r2SCAN predicts that wurtzite CdO (space group P63mc, #186) (relaxed from Cmc2_1) has a polycrystalline shear modulus in the Voigt-Reuss-Hill approximation of 15.50 GPa, a Hill-averaged Young's modulus of 44.23 GPa, a c11 of 141.4 GPa, a c12 of 109.6 GPa and a c13 of 93.60 GPa.

PET-OMat-S (machine-learned potential) predicts that Co5Y2P2 (space group P4/mmm, #123) has a polycrystalline shear modulus in the Voigt-Reuss-Hill approximation of 78.35 GPa, a Hill-averaged Young's modulus of 194.0 GPa, a c11 of 228.7 GPa, a c12 of 64.49 GPa, a c13 of 82.88 GPa and a c33 of 194.3 GPa.

PET-OMat-S (machine-learned potential) gives Ta5Nb2 (space group R-3m, #166) a polycrystalline shear modulus in the Voigt-Reuss-Hill approximation of 25.86 GPa, a Hill-averaged Young's modulus of 74.07 GPa, a c11 of 213.8 GPa, a c12 of 162.2 GPa, a c13 of 166.9 GPa and a c33 of 211.0 GPa.

SevenNet-0 (machine-learned potential) gives Li6H2ClF3 (space group Cm, #8) (remark: doubtful: it relaxed to a cell whose proportions differ from the given one's by over 8%) a polycrystalline shear modulus in the Voigt-Reuss-Hill approximation of 23.37 GPa, a Hill-averaged Young's modulus of 59.73 GPa, a VRH Poisson's ratio of 0.278, a longitudinal wave speed c_L in a polycrystal of 6.432 km/s, an isotropic aggregate V_S of 3.567 km/s and an elastic Debye temperature θ_D of 544.5 K.

MACE-MPA-0 (machine-learned potential) gives NiIr3Si2 (space group I-42d, #122) a polycrystalline shear modulus in the Voigt-Reuss-Hill approximation of 80.62 GPa, a Hill-averaged Young's modulus of 214.4 GPa, an ω_max(Γ) of the simulation cell of 378.1 1/cm, a ΔE relative to the P-4m2 configuration of -0.259 meV per atom, a VRH Poisson's ratio of 0.330 and a longitudinal wave speed c_L in a polycrystal of 4.898 km/s.

PBEsol predicts that LaZrSbO6 (space group P312) has a polycrystalline shear modulus in the Voigt-Reuss-Hill approximation of 53.37 GPa, a Hill-averaged Young's modulus of 141.4 GPa, a c11 of 247.9 GPa, a c12 of 127.7 GPa and a c13 of 94.94 GPa.

PET-OMat-S (machine-learned potential) gives Ti6MgS2 (space group P-62m) a polycrystalline shear modulus in the Voigt-Reuss-Hill approximation of 48.51 GPa, a Hill-averaged Young's modulus of 127.8 GPa, a c11 of 174.6 GPa, a c12 of 89.69 GPa, a c13 of 88.29 GPa and a c33 of 168.1 GPa.

PET-OMat-S (machine-learned potential) predicts that MgCd2SSe2 (space group Imm2) has a polycrystalline shear modulus in the Voigt-Reuss-Hill approximation of 16.67 GPa, a Hill-averaged Young's modulus of 44.79 GPa, a VRH Poisson's ratio of 0.344, a longitudinal wave speed c_L in a polycrystal of 3.980 km/s, an isotropic aggregate V_S of 1.943 km/s and an elastic Debye temperature θ_D of 215.2 K.

PET-OMat-S (machine-learned potential) predicts that SnNi2Ir (space group P4/mmm, #123) has a polycrystalline shear modulus in the Voigt-Reuss-Hill approximation of 78.88 GPa, a Hill-averaged Young's modulus of 207.7 GPa, a c11 of 276.8 GPa, a c12 of 174.8 GPa, a c13 of 142.3 GPa and a c33 of 242.1 GPa.

PET-MAD-S 1.6+D3(BJ) (machine-learned potential) gives Al3Ga2InP6 (space group R3, #146) (cell parameters taken from InGa2Al3As6) a polycrystalline shear modulus in the Voigt-Reuss-Hill approximation of 42.07 GPa, a Hill-averaged Young's modulus of 98.99 GPa, a c11 of 113.5 GPa, a c12 of 27.68 GPa, a c13 of 13.13 GPa and a c33 of 124.3 GPa.

rVV10 gives C16H22Br6F2N2Sn (space group P-1, #2) a polycrystalline shear modulus in the Voigt-Reuss-Hill approximation of 3.53 GPa, a Hill-averaged Young's modulus of 9.70 GPa and a VRH Poisson's ratio of 0.374.

PET-MAD-S 1.6 (machine-learned potential) predicts that Sr4N2FCl (space group R-3m, #166) has a polycrystalline shear modulus in the Voigt-Reuss-Hill approximation of 31.45 GPa, a Hill-averaged Young's modulus of 78.17 GPa, a c11 of 109.4 GPa, a c12 of 28.99 GPa, a c13 of 31.14 GPa and a c33 of 66.03 GPa.